Computed values

crystal, symmetry, system, method, remark, result
rutile TiO2, P42/mnm, "Mo on Ti's site, net spin 1 μB at charge +1 and 2 μB at charge 0", DD-r2SCAN + one-dimensional multiphonon theory with HSE06 coupling, "depends on the cell's size; the host also self-traps holes; depends on where the coupling is taken; such values missed their lab check badly, and real capture can be far faster", "σ_p (direct multiphonon, 300 K, q = 0) 1e-22 cm²"
GaN, P63mc, "Mn on Ga's site at the extrinsic stacking fault on (0001), charge -1", HSE06 on r2SCAN geometries, not checked against measurements, "dopant segregation energy at the site closest to the fault plane, taken from the side of the polar fault with the lower dopant energy, negative values meaning segregation is favored 0.177 eV; dopant segregation energy at the most favorable site near the fault, taken from the side of the polar fault with the lower dopant energy, negative values meaning segregation is favored 0.003 eV"
gas-phase dissociation SbMe2(NiPr2)⁺ → SbMe(NiPr2) + CH3⁺, -, -, ωB97M-V//ωB97X-D3(BJ), not checked against measurements; the ion is at best metastable, dissociation energy at 0 K 5.21 eV
gaseous Mo(CO)4(PF3), -, name: tetracarbonyl(trifluorophosphine)molybdenum, binary-encounter-Bethe (BEB) theory on G0W0 levels//ωB97X-D3(BJ), not checked against measurements, Maxwellian electron-impact ionization rate coefficient at T_e = 2 eV 8.3e-16 m³/s; Maxwellian electron-impact ionization rate coefficient at T_e = 3 eV 5.1e-15 m³/s; Maxwellian electron-impact ionization rate coefficient at T_e = 5 eV 2.9e-14 m³/s; Maxwellian electron-impact ionization rate coefficient at T_e = 10 eV 1.5e-13 m³/s